DFT results

- 14.4 O per nm² adsorbed on fully H-capped Ge(111) (one H on every topmost Ge), 1.25 nm² surface cell: r²SCAN+rVV10 (remark: a rebuilt layer, which a real surface needn't reach; this method missed its lab check on level shifts) shift of the vacuum level from the unmodified surface (against the potential deep in the slab) 0.93 eV